Computed values

| Formula | Case | Theory | Remark | Change in formation energy per unit tensile biaxial strain in the (001) plane for charge state +2 with the Fermi level at the valence band maximum [meV/%] | Rate of change of the formation energy with uniaxial-stress tensile strain along [100], q = +2, Fermi energy at the valence band edge, lowest value over orientations [meV/%] | Strain coefficient of the formation energy (tension positive) for uniaxial loading along [100] with free lateral relaxation, most positive over orientations, charge +2, Fermi level at EV [meV/%] |
|---|---|---|---|---|---|---|
| α-quartz silica | Mg dopant on a Si site neighboring a N dopant on an O site, in its lowest form at each charge | r2SCAN meta-GGA | the supercell may bias an open shell's anisotropy; not checked against measurements | -47 | -43 | 1 |